Computed values

We ran r2SCAN+rVV10 on initially bare tetragonal SrTiO3(001), TiO2-ended, after replacing 2.5 O per nm² by S (1.21 nm² surface cell) (remark: a rebuilt layer, which a real surface needn't reach; from a provisional projection) and found that its ICOHP_avg,before of retained Ti–O back bonds for surface Ti that ends up bonded to 1 added S is -4.84 eV and its mean ICOHP of the intact Ti–O back bonds after modification, for surface Ti bonded to 1 added S is -5.30 eV.